First-principles data

r2SCAN meta-GGA predicts that NpIr2 [Fd-3m] has an optical dielectric constant (real part, 633 nm) of -7.6 and an imaginary part of the dielectric function at 633 nm of 36.